{"compound": "Hf(HN(CH3)2)(N(CH3)2)3N adsorbed on Hf/N-terminated HfN(100)", "method": "rev-vdW-DF2", "minimum adsorbate–surface Hf–N distance [Å]": 2.21, "shortest Hf-Hf bond length at the adsorbate/surface interface [Å]": 3.08, "minimum adsorbate–surface N–Hf distance [Å]": 1.98, "longest Hf-N bond length in the adsorbate [Å]": 2.68, "longest C-N bond length in the adsorbate [Å]": 1.48}